Simulation summary

Compound & Space group & Functional & Remark & Mixing enthalpy with respect to Cm Al$_3$BAs$_4$ and Cm Al$_3$BP$_4$ [meV atom⁻¹] \\
\hline
monoclinic Al$_3$BAs$_3$P & No. 8 & HSE & doubtful: it includes the strain energy of another functional's geometry & -14.13 \\